Ca4Os6O19 [I23] was studied in DFT-r2SCAN, where its ρ_calc equals 7.17 g/cc, its decomposition energy (negative if stable) equals 15 meV/atom and its cohesive energy Ec equals 5.61 eV/atom.
Within r2SCAN+rVV10, Ta2N [P-31m] is found to have a ρ_calc of 15.77 g/cc, a decomposition energy (negative if stable) of -115 meV/atom, a cohesive energy Ec of 8.25 eV/atom and a DOS(EF) of 0.29 per eV per atom. As measured, Ta2N (P63/mmc) has a cohesive energy of 7.98 eV per atom (atomization enthalpy at 298 K, thermochemical cycle). As measured, Ta2N (hexagonal L'3, P63/mmc) has a density of 15.86 g/cm³ (X-ray density).
ScTiB4 [P6/mmm] was studied in DFT-r2SCAN, where its ρ_calc equals 4.07 g/cc, its decomposition energy (negative if stable) equals 2 meV/atom, its cohesive energy Ec equals 6.59 eV/atom and its DOS(EF) equals 0.24 per eV per atom.
Zr3Cu4Ga4 [Immm] was studied in DFT-r2SCAN, where its ρ_calc equals 7.72 g/cc, its decomposition energy (negative if stable) equals -10 meV/atom, its cohesive energy Ec equals 4.48 eV/atom and its DOS(EF) equals 0.31 per eV per atom.